First-principles data

We ran rev-vdW-DF2 on an ordered monolayer of the phosphonic acid C6H6F9O3P (R-PO(OH)2 → RPO3H* + H*, R = 1H,1H,2H,2H-perfluorohexyl, H* on a surface anion) on clean (001) surface of monoclinic HfO2 (remark: this kind of calculation missed its lab check; at one density or more, protons moved, so the layer isn't quite the equation's product; at one density or more, includes a rearrangement of the surface) and found that its surface density that minimises the energy per adsorbed molecule (1.9, 2.53 and 3.79 compared) is 1.90 molecules/nm².
When Si (P63/mmc) (hexagonal-diamond structure, in shear on (10-10) along [-12-10], other stresses relaxed) is calculated with RPBE (remark: not checked against measurements), the shear strain (engineering) at peak stress is 24.5 %.
When a Cl atom (in Cl2HSi; bonded to Si; Cl-Si 2.11 Å) of reacted SiHCl3 (split into Cl2HSi (on O) and Cl (on In)) on clean (111) facet of bixbyite-structured In2O3 (adsorbed at a surface density of 0.56 × 10¹⁴ per cm²) is calculated with r²SCAN ΔSCF on r²SCAN+rVV10 geometries (remark: its lab check passed, but had no case like this; other products may be lower), the Cl 2p3/2 core-level binding energy (CLBE, from the surface's pre-adsorption vacuum level, aligned to one measured peak) is 205.77 eV.
We ran ωB97M-V//ωB97X-D3(BJ) on gaseous PtMe3(NH2) (name: amidotrimethylplatinum) and found that its proportion of C 2p character in the extra electron's orbital in the optimised anion structure is 53 %, its proportion of Pt 5d character in the extra electron's orbital in the optimised anion structure is 23 %, its proportion of N 2p character in the extra electron's orbital in the optimised anion structure is 11 %, its proportion of C 2s character in the extra electron's orbital in the optimised anion structure is 6 % and its √⟨r²⟩ of the excess-electron orbital at the anion's equilibrium structure is 2.0 angstrom.
We ran DFT (r2SCAN) on an O atom (bonded to 3 In and 1 Zn; 2.62 Å from the defect) at an O vacancy holding two H (charge +2; as one H on metal and a hydroxyl; the missing O was bonded to 4 In; nearest metals In at 2.1 Å, In at 2.3 Å, In at 2.3 Å, In at 2.6 Å and Ga at 3.5 Å) in a-In–Ga–Zn–O with cation ratio In:Ga:Zn = 3:1:2 (remark: not checked against measurements; a learned potential made the glass; without the cell's charged background, about 0.2 eV higher per unit of positive charge; with the core hole its sign may differ) and found that its initial-state contribution to the O 1s binding energy shift from the average over O atoms in the defect-free film is 0.25 eV and its ΔEB(O 1s, initial state) with respect to the same site in the defect-free cell is 0.50 eV.
When the dissociation of MoO(HCl)(NH2)Cl3* into MoO(NH2)Cl3* and HCl* on Mo/N-terminated β-Mo2N(001) is calculated with harmonic transition-state theory on RPBE//rev-vdW-DF2 (remark: only an estimate, as no saddle converged), the log10 of the rate constant of the forward reaction in s⁻¹ at 200 °C is 13.0, the log10 of the rate constant of the forward reaction in s⁻¹ at 300 °C is 13.1, the log10 of the rate constant of the forward reaction in s⁻¹ at 400 °C is 13.1 and the log10 of the site-normalized backward rate constant in s⁻¹ at unit coverages, 300 °C is -10.9.
We ran ωB97M-V//r²SCAN+rVV10 on Si2H6 on the bare (10-10) surface of wurtzite ZnO (coverage 0.75 per nm², reacted: split into Si2H4 (on O and Zn) and 2 × H (on Zn), 2 Si-H bonds opened) (remark: not checked against measurements; other products may be lower) and found that its reactive adsorption energy relative to the gas-phase molecule (negative = exothermic) is -2.50 eV.
We ran r²SCAN+rVV10 on the reaction OMe* → O* + CH3* (ligand's decomposition on a metal; following MeOH → OMe* + H) on clean Co(0001) (0.84 nm² simulation cell) (remark: not checked against measurements) and found that its forward reaction barrier, Ea,fwd is 1.57 eV and its Ea,rev is 1.80 eV.
When the O atom (of those within 4 Å) whose 1s level changes most at an O vacancy holding one H (charge -1; with two electrons trapped on metals) in a-Ga2O3 is calculated with r²SCAN ΔSCF (remark: not checked against measurements; a learned potential made the glass; without the cell's charged background, about 0.2 eV higher per unit of positive charge; some sites aren't minima in HSE06; some sites include a lasting rearrangement of the glass), the O 1s core-level shift (CLS) averaged over 27 sites and referenced to the mean O binding energy in the defect-free film is -0.34 eV, the Eb(O 1s, lowest of 27 sites) − Eb(O 1s, defect-free film mean) is -1.15 eV, the O 1s core-level shift (CLS) from the mean O 1s BE of the defect-free film, maximum across 27 sites is 0.66 eV, the O 1s BE shift vs. the defect-free film's O mean (average of the 4 sites with 2 Ga as bonded neighbors) is -0.78 eV and the O 1s BE shift vs. the defect-free film's O mean (average of the 22 sites with 3 Ga as bonded neighbors) is -0.31 eV.
When a bilayer of GaSe-type Ga2SSe (S-Ga-Ga-Se from the bottom) on GaS in AbbA BaaB stacking (registry given bottom first, anions in caps, strained to a shared lattice constant a) is calculated with rev-vdW-DF2 (remark: not checked against measurements), the potential step ΔV (upper minus lower vacuum) is 250.2 mV, the frequency of the shearing vibration between rigid layers is 14.7 cm-1 and the interlayer breathing mode of rigid layers is 29.6 cm-1.
We ran RPBE//rev-vdW-DF2 on adsorbed oxygen atoms on the Al-terminated D0₂₃-ZrAl3(110) surface (periodic surface cell of 1.47 square nanometres) (remark: not checked against measurements) and found that its average formation energy per adsorbed species at 0.7 per square nanometre, relative to O2 in the gas phase is -3.78 eV.
We ran DFT (r2SCAN) on Zr on Al's site in InAl3P4 (P-43m) (an ordered alloy) and found that its Bader charge on Zr for defect charge state q = +1 is 1.91 e.
When gaseous TaBr (name: tantalum monobromide) is calculated with binary-encounter-Bethe (BEB) theory on G0W0 levels//ωB97X-D3(BJ) (remark: not checked against measurements; a ground state's spin is unsure), the electron collisional ionisation rate coefficient in a Maxwellian plasma with kT_e = 2 eV is 1.6e-15 m³/s, the electron collisional ionisation rate coefficient in a Maxwellian plasma with kT_e = 3 eV is 7.8e-15 m³/s, the electron collisional ionisation rate coefficient in a Maxwellian plasma with kT_e = 5 eV is 3.3e-14 m³/s and the electron collisional ionisation rate coefficient in a Maxwellian plasma with kT_e = 10 eV is 1.2e-13 m³/s.
We ran RPBE on r²SCAN geometries on vacancy-assisted Mn migration in cubic gold dialuminide (No. 225) (substituting for Al, as a complex with a vacant Al site) (remark: not checked against measurements; activation energies built on it missed their lab check) and found that its barrier to long-range 3D migration is 0.86 eV and its energy of the highest solute–vacancy exchange transition state above the lowest-energy solute–vacancy pair is 0.86 eV.
We ran DFT (r2SCAN) on cubic SrTiO3 (Pm-3m) with Sn/(Sn+Ti) = 3.7% (6.2×10²⁰ cm⁻³) (periodic charge-neutral doping, pristine r2SCAN lattice constants, SOC not included) (remark: not checked against measurements; forms that distort the whole host were lower) and found that its ratio of free-carrier concentration in the host bands to dopant concentration is 0.00.
When the reaction Ni(dmap)2* → Ni(CH3N(CH3)CHCH(CH3)O)(dmap)* + H* on Ni/Si-terminated NiSi(111) precovered with 3.9 I per nm² (1.54 nm² cell, dmap: 1-dimethylamino-2-propoxide) is calculated with optB88-vdW//rev-vdW-DF2 (remark: the same calculation in rev-vdW-DF2 missed its lab check on clean surfaces' barriers; the barrier may be far too high, as the path may not begin at the reactant's lowest pose; the layer rearranges into a higher form than its reference, and a lower one may exist; the clean surface was searched harder than the layer), the transition-state destabilization relative to the clean surface, both energies referenced to the gas (positive = less stable) is 0.87 eV.